Simulation summary

Crystal	Space group	Case	Method	Lithium uptake in atoms per formula unit
LiGd₂MoO₆	P1̄	element: Li	the filling of voids (a learned potential's choice of filling)	1
Li₂NiGa₄	P4/mmm	element: Li	the filling of voids (a learned potential's choice of filling)	1
SrMnTeO6	P312	element: Li	the filling of voids (a learned potential's choice of filling)	1
Ca2NiMnO6	R3	element: Li	the filling of voids (a learned potential's choice of filling)	1